Calculated properties

| Compound | Symmetry | System | Functional | Remark | Result |
|---|---|---|---|---|---|
| alpha-quartz SiO2 | - | substitutional S impurity at the O site neighboring a substitutional B impurity at the Si site, defect charge +2, C1 point symmetry | DFT-r2SCAN | - | mean B–O distance (defect B to 2 O neighbours) 1.331 Å; total magnetic moment (spin contribution) 1 μ_B |
| H* on Ir(111) with 6.8 pre-adsorbed Cl* per nm² | - | slab area 1.03 × 10⁻¹⁴ cm² per cell | rev-vdW-DF2 | - | q_Bader(ads) -0.07 e; Δφ on adsorption 0.27 eV; ω_max of the adsorbate (harmonic) 2113 cm-1 |
| gaseous Te(SiMe3) | - | name: (trimethylsilyl)tellurium | ωB97M-V without VV10//ωB97X-D3(BJ) | - | magnitude of the dipole moment 1.97 D |
| O occupying a single Si vacancy 2.6 Å below the MnP-type RhSi(011) surface with Si termination | - | unit cell with b < a < c, O leaves the site during geometry optimization | rev-vdW-DF2 | this method missed its lab check on pure metals | incorporation energy of O in place of Si (vs. gaseous H2O less H2 for O, crystalline Si for the removed atom) 4.15 eV; energy change on moving the impurity to this site from an equivalent site 4.2 Å below the surface 0.28 eV |
| an adlayer of atomic O on Si-terminated ZrSi2(021) (axes c < a < b) | - | 0.92 nm² cell | r2SCAN+rVV10//rev-vdW-DF2 | not checked against measurements; the surface itself rearranges; may be far too high, as forms that rebuild the surface were set aside | adlayer formation energy per adsorbate at 15.3/nm², with gas-phase O2 as the reference state -3.97 eV; adlayer formation energy per adsorbate at 17.5/nm², with gas-phase O2 as the reference state -3.99 eV |
| rock-salt GaN co-doped with 8.33 at.% Zn and 4.17 at.% Ta (cation basis) | - | zero pressure, one Ga42Zn4Ta2N48 SQS | DFT-r2SCAN | the same calculation in r2SCAN+rVV10 missed its lab check | energy difference from the wurtzite phase, E − E_wurtzite 843.5 meV per formula unit |
| hydroxylated monoclinic HfO2(-111) with terminal and bridging OH densities of 2.3 and 2.3 nm⁻² respectively | - | band of the bend of OH bonded to two Hf (the highest in wavenumber of 5 such; one mode per cell) at the reacting site after the step O-HfCl3* + H2O → O-HfCl2(OH)* + HCl (earlier: HfCl4 binds at O-H and loses Cl as HCl), computational cell 1.3 nm² in area | rev-vdW-DF2 | such values missed their lab check in r2SCAN+rVV10; the product may have lower forms | band position (harmonic approximation) 802 cm-1 |
| the reaction Mo(PhMe)2(g) + 3 H2(g) → Mo(s) + PhMe(g) + 7/2 C2H4(g) | - | - | r2SCAN+rVV10//rev-vdW-DF2 | this method missed its lab check, putting depositions too far uphill | ΔEel for the reaction -0.07 eV; ΔG_rxn (200 °C, each gas at 1 bar) -0.84 eV; ΔG_rxn (300 °C, each gas at 1 bar) -1.08 eV; ΔG_rxn (400 °C, each gas at 1 bar) -1.31 eV |
| D022 Al3V | - | crystal structure from r2SCAN | HSE06 + Boltzmann transport with a constant mean free path | not checked against measurements; its Fermi surface is small, so slight doping could change this greatly | transverse ordinary magnetoresistance Δρ/ρ0 (three-axis mean, B × mean free path = 100 T·nm) 3.4 %; transverse ordinary magnetoresistance Δρ/ρ0 (three-axis mean, B × mean free path = 1000 T·nm) 120 %; orbital LMR at B × MFP = 100 T nm (mean of three axes) 0.77 %; orbital LMR at B × MFP = 1000 T nm (mean of three axes) 14 % |
| amorphous In-Ga-Zn-O (In:Ga:Zn = 1:2:1) | - | O atom (bonded to 2 In and 2 Ga at 2.00 to 2.25 Å), undefected host, quenched structure no. 2 | LAK on r2SCAN geometries | such values missed their lab check; a learned potential made the glass | C_Q (e²qQ/h) of ¹⁷O 3.09 MHz |
| cyclo[C(C(C)(CH3))CHCHC(CH2)CHCH](ads) on Ru(0001) | - | - | optB88-vdW//rev-vdW-DF2 | the same calculation in rev-vdW-DF2 missed its lab check | reaction energy of formation from gaseous CH4 and gaseous H2 7.32 eV |
| Cu(110) surface carrying 1.4 adsorbed fluorine atoms per nm², with no termination before adsorption | - | periodic surface cell, 0.72 nm² in area | RPBE//r2SCAN+rVV10 | r2SCAN+rVV10 missed its lab check on level shifts | work function 4.79 eV; Δφ vs. the unmodified surface 0.49 eV |
| gaseous Ge(SMe)4⁺ | - | doublet, cation of: tetrakis(methanethiolato)germane | ωB97X-D3(BJ) | - | shortest center-to-ligand Ge-S distance 2.155 Å; longest Ge(center)–S(ligand) distance 2.239 Å; smallest angle between two Ge–S bonds at the same Ge atom 80 degrees; maximum S-Ge-S angle 120 degrees |
| gas-phase reaction Hf(iPr)(OMe)3 → HfH(OMe)3 + propene | - | - | PBE0-D3(BJ) | not checked against measurements | reaction enthalpy at 298 K 110.1 kJ/mol; entropy change of the reaction at 298 K and 1 bar 158 J/(mol K) |
| Ni(110) surface carrying 1.5 adsorbed hydrogen atoms per nm², with no termination before adsorption | - | periodic surface cell, 0.68 nm² in area | r2SCAN+rVV10 | its electronic state is in doubt; this method missed its lab check on level shifts | work function 4.32 eV; Δφ vs. the unmodified surface 0.01 eV |
| aqueous cleavage of the Si-O bond of Si(OSi(OH)3)2F-OSi(OH)3 (a cluster model of SiO2) by H3PO4 | - | plus 3 explicit H2O, etchant conc. 1 M, proceeding associatively | LC-ωPBE-D3(BJ)/SMD//B3LYP-D4 | this method missed its lab check | complexation free energy at 25 °C (reactant complex minus separated reactants) -2.3 kJ/mol; first transition-state free energy referenced to the reactants at infinite separation (silicon–oxygen bond formation, 25 °C) 43.8 kJ/mol; ΔG(INT) vs. separated reactants (adduct, 25 °C) 37.9 kJ/mol; G_rel of transition state 2 (H transfer and Si–O bond rupture, 25 °C, zero at the isolated reactants) 66.2 kJ/mol; Gibbs free energy change from the separated reactants to the product complex at 25 °C 21.5 kJ/mol |
| ordered Hf0.5Zr0.5O2 | Pc | vacant Zr site neighboring a vacant O site, atomically ordered alloy, global-minimum geometry for each charge state q | DD-r2SCAN | not checked against measurements | E(−2/−3) - E_VBM 5.37 eV; pressure coefficient of the (-2/-3) charge transition level with respect to the valence band edge 5 meV/GPa; pressure coefficient of the (-2/-3) transition level relative to the conduction band, as depth below the CBM 8 meV/GPa |
| an O vacancy near the interface of SiO2 on the polar faces of 4H-SiC | - | 0.7 Å into the amorphous SiO2 from interface 2, the C face, (000-1), of 4H-SiC against SiO2, at a site bonded to 1 C + 1 Si | TASK | one site in one model; a metastable level in HSE06; the defect moves or rebonds away from this site; the same calculation in HSE06 missed its lab check | thermodynamic transition level ε(-1/-2) relative to the 4H-SiC valence band maximum 2.63 eV |
| CC(O)O(ads) → CO2(ads) + C(ads) on Rh(211) | - | - | harmonic transition-state theory on r2SCAN+rVV10//rev-vdW-DF2 | the same calculation in rev-vdW-DF2 missed its lab check on barriers; the slab's lower magnetic state isn't used | base-10 logarithm of the forward reaction rate constant in s⁻¹ at 200 °C 4.5; base-10 logarithm of the forward reaction rate constant in s⁻¹ at 300 °C 6.2; base-10 logarithm of the forward reaction rate constant in s⁻¹ at 400 °C 7.4; log10 of the backward rate constant in site⁻¹ s⁻¹ at 300 °C and unit coverages 0.9 |
| the product complex of the gas-phase reaction Si(CH3)3(OCH3) + Si(OH)2(OSiH3)2 → Si(CH3)3(OSi(OH)(OSiH3)2) + CH3OH | - | singlet; second reactant: a molecular model of a geminal silanol; surface modeled: silica | ωB97X-D3(BJ) | - | entropy relative to the separated reactants at 298 K and 1 bar -183.5 J/(mol K); Hirshfeld charge of the first reactant fragment 0.13 e |
| fourth transition state in the aqueous cleavage of the Si-N bond of Si(OH)3-N(SiH3)2 (a cluster model of silicon nitride) by HF with H3PO4 | - | 3 further explicit waters, etchant at 1 mol/L, its parts already together, associative path; at this point: H transfer | ωB97M-V/SMD//B3LYP-D4 | - | Si-N WBO (bond to leaving group) 0.52; intrinsic atomic orbital partial charge on the central silicon atom 1.89 e; IAO charge on the leaving N -1.11 e |
| amorphous Ta3N5 with one added Na atom | - | charge: +1, configurational average over supercells | DFT-r2SCAN | not checked against measurements; a learned potential made the glass | activation barrier for moving 10 Å from the ground-state site 3.89 eV |
| gas-phase dissociative ionization e⁻ + SiMe3(NC4H8) → SiMe3⁺ + NC4H8 + 2 e⁻ | - | ligand: pyrrolidino | CCSD(T)//ωB97X-D3(BJ) | not checked against measurements | Eth (thermochemical, 0 K) 10.37 eV |
| the gas-phase dissociative ionization e⁻ + TaClBr4 → TaClBr3 + Br⁺ + 2 e⁻ | - | - | r2SCAN-D4//ωB97X-D3(BJ) | not checked against measurements | Eth (thermochemical, 0 K) 14.84 eV |
| SiHMe3 adsorbed on fluorinated monoclinic ZrO2(-111), with 18.0 F per nm² | - | molecular adsorbate, areal density 0.75 nm⁻² | r2SCAN+rVV10 | the surface is metastable, as it has a lower form; a bond of the surface opens | total Bader charge summed over the adsorbate atoms, net of nuclear charge 0.13 e; vacuum level shift upon adsorption -0.57 eV |
| perovskite SrTiO3:Na,F (1 Na_Sr + 1 F_O per 8 f.u.) | - | minimum-energy arrangement among those tried, cell and ions relaxed to zero stress, Cm, pseudocubic directions a ≤ b ≤ c, single-domain state, fixed cell, 0 K | DFT-PBEsol | the same calculation in r2SCAN+rVV10 missed its lab check; seems to include a switch that may be irreversible; the cell is polar, so this may be a frozen ferroelectric's response; omits the quantum motion that keeps real SrTiO3 non-polar | differential permittivity along c averaged over fields from −1 to +1 MV/cm 200; ΔPc at 1 MV/cm (E ∥ c, stiffer sense) 7.85 μC cm⁻²; dielectric energy density at 1 MV/cm along the stiffer of the ±c directions 3.41 J/cm³; induced dipole moment per unit volume at 1 MV/cm along +c or −c, whichever is dielectrically softer 27.32 μC cm⁻²; c-axis energy storage density (ESD) at 1 MV/cm for the softer polarity 4.27 J/cm³ |
| AuAl | P21/m | stoichiometric compound, cell setting with β = 92° | RPBE + transition-state theory with r2SCAN vibrations | the same calculation in r2SCAN missed its lab check on diffusion in compounds; a lower path may exist | Ea(Df.u., ∥ b, 300 °C) for net transport of whole formula units, non-tracer 1.40 eV; log10 Db of whole formula units (Db in cm²/s, net transport along b, not tracer) at 100 °C -20.3; log10 Db of whole formula units (Db in cm²/s, net transport along b, not tracer) at 300 °C -13.8; log10 Db of whole formula units (Db in cm²/s, net transport along b, not tracer) at 400 °C -11.9 |
| HfN | Fm-3m | Mo diffusion via vacancies, at a Hf lattice site with a paired Hf vacancy, rich limits bounded by the pure elements or by spontaneously forming vacancies, no competing compounds included | RPBE on r2SCAN geometries | the same calculation in r2SCAN missed its lab check; diffusion in real samples may be far faster | diffusion activation energy at the equilibrium vacancy concentration under Hf-rich conditions 4.50 eV; diffusion activation energy at the equilibrium vacancy concentration under N-rich conditions 3.73 eV |
| O2* dissociation into 2 O* on the Si-terminated IrSi(011) surface (lattice parameters b < a < c) | - | - | harmonic transition-state theory on RPBE//rev-vdW-DF2 | it probably has a faster way to split | base-10 logarithm of the forward reaction rate constant in s⁻¹ at 200 °C 13.0; base-10 logarithm of the forward reaction rate constant in s⁻¹ at 300 °C 13.0; base-10 logarithm of the forward reaction rate constant in s⁻¹ at 400 °C 13.1; log10 of the backward rate constant in site⁻¹ s⁻¹ at 300 °C and unit coverages -5.4; log10 of the reactive sticking coefficient at 300 °C 0.0 |
| amorphous In-Ga-Zn-O (In:Ga:Zn = 2:1:3) | - | In atom (bonded to 6 O; 3.30 Å from the defect) at an O vacancy holding two H (charge 0; as two H on metals; the missing O was bonded to 1 In and 2 Zn; nearest metals Zn at 2.2 Å, In at 2.2 Å, Zn at 2.4 Å, In at 2.9 Å and Zn at 3.2 Å) | DFT-r2SCAN | not checked against measurements; a learned potential made the glass; with the core hole its sign may differ | initial-state In 1s core-level shift (CLS) from the mean In binding energy in the defect-free film -0.07 eV; initial-state chemical shift of the In 1s XPS binding energy from the same atom's defect-free value 0.03 eV |
| W | Im-3m | free-standing 0.67 nm thick (110) film, 3 atomic layers, with 7 Cl atoms/nm² adsorbed in an ordered layer on the top face, 300 K, current along [1-1-1] | PBEsol on rescaled r2SCAN geometries | not checked against measurements; the adsorbed atoms are so close that they probably repel and overlap | G_ball/W (ΔEF = -0.2 eV) 9.26 G₀/nm; G_ball/W (ΔEF = -0.1 eV) 8.98 G₀/nm; G_ball/W (ΔEF = +0.1 eV) 9.44 G₀/nm; G_ball/W (ΔEF = +0.2 eV) 8.93 G₀/nm |
| non-crystalline In-Zn oxide of metal composition In:Zn = 2:1 | - | O atom (bonded to 2 In and 2 Zn; 3.51 Å from the defect) at interstitial H (charge +1; as a hydroxyl; nearest metals Zn at 2.4 Å, In at 2.7 Å, In at 2.7 Å, Zn at 2.8 Å and In at 2.9 Å) | DFT-r2SCAN | such values missed their lab check; a learned potential made the glass; includes a lasting rearrangement of the glass; the sign means little, as η is near 1 | C_Q (e²qQ/h) of ¹⁷O 3.26 MHz; asymmetry parameter η of the electric field gradient tensor 0.95 |